Computed values

We ran r2SCAN on HSE06 geometries on the Nb–Si complex (Nb(Hf)–Si(Hf)) in monoclinic HfO2 (charge 0, spin 1/2, about C1 symmetry, nucleus: Hf with 7 O at 2.06 to 2.24 Å, 3.42 Å from the atom with the most spin) and found that its net unpaired spin inside the atomic Voronoi polyhedron is 0.007 electrons.